Computed values

compound & space group & system & functional & result & lab value \\
\hline
Mg2HfO4 (magnesium hafnium oxide) & Imma & spin-restricted & r²SCAN & formation energy from the elements -3.26 eV per atom & - \\
Cu2RuO4 (copper ruthenium oxide) & P-3m1 & - & r²SCAN & volume per atom 10.4 Å³ per atom & - \\
corundum-type rhodium(III) oxide & - & - & r²SCAN+U+rVV10 & ρ_calc 8.03 g/cm^3 & density 8.2 g/cm³ (hexagonal, 298 K) \\
Lu2NiO5 (lutetium nickel oxide) & P2_12_12_1 & - & r²SCAN+U & volume per atom 12.0 Å³ per atom & - \\
V-Cr-Ga-Sn compound V3Cr2GaSn2 & I4/m & - & r²SCAN & ρ_calc 7.15 g/cm^3; formation energy with respect to competing phases 93 meV atom⁻¹; energy of cohesion 3.84 eV per atom; D(EF) 0.57 per eV per atom & - \\
NiInC (nickel indium carbide) & P-3m1 & - & r²SCAN & formation energy from the elements -0.07 eV per atom & - \\
Li2AcV2O6 (lithium actinium vanadium oxide) & Pmma & - & r²SCAN & largest atom-resolved magnetic moment 1.14 Bohr magnetons; magnetic polarization J 0.00 T; energy by which FM order is favored over the best competing order -28 meV per magnetic atom & - \\
LiZnGaN2 (lithium zinc gallium nitride) & P6_3mc & - & HSE06 & calculated energy band gap 1.49 eV & - \\